Calculated properties

CuInCl4 (space group No. 82)
functional: DD-RSH-CAM with spin-orbit coupling
offset of the lowest direct gap above the band gap calculated with DD-RSH-CAM: 0.00 eV

KNa2BP2 (space group No. 58)
functional: DD-RSH-CAM
offset of the lowest direct gap above the band gap calculated with DD-RSH-CAM: 0.01 eV

TlIn3I4 (space group No. 6)
functional: DD-RSH-CAM with spin-orbit coupling
offset of the lowest direct gap above the band gap calculated with DD-RSH-CAM: 0.02 eV

alpha-HgI2
functional: DD-RSH-CAM with spin-orbit coupling
offset of the lowest direct gap above the band gap calculated with DD-RSH-CAM: 0.00 eV

InSiHS (space group No. 164)
functional: DD-RSH-CAM with spin-orbit coupling
offset of the lowest direct gap above the band gap calculated with DD-RSH-CAM: 0.00 eV

Cs2(N3)Cl (space group No. 139)
functional: DD-RSH-CAM with spin-orbit coupling
offset of the lowest direct gap above the band gap calculated with DD-RSH-CAM: 0.00 eV

GaTeI (space group No. 156)
functional: DD-RSH-CAM with spin-orbit coupling
offset of the lowest direct gap above the band gap calculated with DD-RSH-CAM: 0.00 eV

Na4IBr3 (space group No. 221)
functional: DD-RSH-CAM with spin-orbit coupling
offset of the lowest direct gap above the band gap calculated with DD-RSH-CAM: 0.00 eV

Li2MgH4 (space group No. 55)
functional: DD-RSH-CAM
offset of the lowest direct gap above the band gap calculated with DD-RSH-CAM: 0.63 eV

Mg3In2N4 (space group No. 164)
functional: DD-RSH-CAM with spin-orbit coupling
offset of the lowest direct gap above the band gap calculated with DD-RSH-CAM: 0.00 eV

BaSnTe2 (space group No. 166)
functional: DD-RSH-CAM with spin-orbit coupling
offset of the lowest direct gap above the band gap calculated with DD-RSH-CAM: 0.00 eV

CsTaO2F2 (space group No. 189)
functional: DD-RSH-CAM with spin-orbit coupling
offset of the lowest direct gap above the band gap calculated with DD-RSH-CAM: 0.75 eV